Simulation summary

Task: estimate the DFT-PBEsol result for ScZn5 (#216).
Answer: mean atomic volume 15.4 Å³ per atom

Task: estimate the vdW-DF-C09 result for SrVO2 (#12).
Answer: mean atomic volume 12.4 Å³ per atom

Q: What does hybrid DFT (HSE06) give for RbLiZnF6 (#149) (under uniaxial strain of +1.5% in the [0001] direction)?
A: The mean atomic volume is 16.0 Å³ per atom.

Q: What does DFT-PBEsol give for Sr2CuAg (#123)?
A: The DOS near E_F (about ±0.2 eV) is 0.757 states/eV per atom, the Fermi velocity averaged over the Fermi surface is 4.851 10⁵ m/s, the polycrystalline shear modulus in the Voigt-Reuss-Hill approximation is 17.96 GPa, the modulus of elasticity (Hill average) is 45.73 GPa, the single-crystal elastic constant C11 is 56.01 GPa and the single-crystal elastic constant C12 is 21.58 GPa.

Q: What does LDA+U give for BaCaTi2O6 (R3)?
A: The mean atomic volume is 12.8 Å³ per atom.

Q: What does DFT-PBEsol give for CdZn3Te4 (#6) (fixed MgZn3Te4 cell) (remark: without LO-TO splitting)?
A: The maximum zone-center phonon frequency (no LO-TO splitting) is 187 cm^-1.

Q: What does PET-MAD-S 1.6 (machine-learned potential) give for SrCaNCl (R3m)?
A: The K_0 is 55 GPa.

Task: estimate the HISS+SOC result for CsIn4Br5 (#87) (fixed CsIn4I5 cell).
Answer: calculated lowest direct band-gap energy E_dir 3.296 eV